Calculated properties

With PBEsol, we obtain for Rh3LaB2 in #191 a D_calc of 9.73 g/cm³, an energy relative to the most stable decomposition products of -6 meV per atom and a density of states at the Fermi level of 0.55 per eV per atom.
Calculations on Zr8N5 in #115 with PBEsol yield a D_calc of 7.00 g/cm³, an energy relative to the most stable decomposition products of 29 meV per atom and a density of states at the Fermi level of 0.46 per eV per atom.
Calculations on Ga6Pt4La in #187 with r2SCAN+rVV10 yield a D_calc of 11.82 g/cm³, an energy relative to the most stable decomposition products of 4 meV per atom, a cohesion energy of 5.10 eV/atom and a density of states at the Fermi level of 0.37 per eV per atom.
Calculations on Ta in #229 with r2SCAN+rVV10 yield a D_calc of 16.80 g/cm³, a cohesion energy of 8.34 eV/atom and a density of states at the Fermi level of 1.211 per eV per atom. Measurements on it find a density of 16.6 g/cm³ (bulk) and a cohesive energy of 185 kcal/mol (heat of atomization).
Calculations on MoW4 in #166 with r2SCAN yield a D_calc of 17.41 g/cm³, an energy relative to the most stable decomposition products of 4 meV per atom, a cohesion energy of 7.50 eV/atom and a density of states at the Fermi level of 0.40 per eV per atom.
With r2SCAN+rVV10, we obtain for InSbSe3 in #62 a D_calc of 5.80 g/cm³, an energy relative to the most stable decomposition products of -10 meV per atom and a cohesion energy of 3.20 eV/atom. Experimentally, InSbSe3 (α, orthorhombic) has a density of 6.07 g/cm³.
With r2SCAN, we obtain for CrAl6Ca4O16 in #82 a D_calc of 2.62 g/cm³, an energy relative to the most stable decomposition products of 22 meV per atom and a cohesion energy of 6.05 eV/atom.
With r2SCAN, we obtain for Ni5Si in #65 a D_calc of 8.53 g/cm³, an energy relative to the most stable decomposition products of 28 meV per atom, a cohesion energy of 4.90 eV/atom and a density of states at the Fermi level of 0.80 per eV per atom.
Calculations on SnPd16Si15 in #8 with r2SCAN yield a D_calc of 7.72 g/cm³, an energy relative to the most stable decomposition products of 18 meV per atom, a cohesion energy of 4.83 eV/atom and a density of states at the Fermi level of 0.26 per eV per atom.
With r2SCAN+rVV10, we obtain for Cu2CsSe3 in #12 a D_calc of 5.06 g/cm³, an energy relative to the most stable decomposition products of 189 meV per atom and a cohesion energy of 3.25 eV/atom.
With r2SCANh, we obtain for Al8Ga7Ag16SbS32 in #82 a D_calc of 4.28 g/cm³ and an energy relative to the most stable decomposition products of 22 meV per atom.
Calculations on RbW31 in Fm-3m (no spin) with r2SCAN yield a D_calc of 18.61 g/cm³, a cohesion energy of 7.43 eV/atom and a density of states at the Fermi level of 0.584 per eV per atom.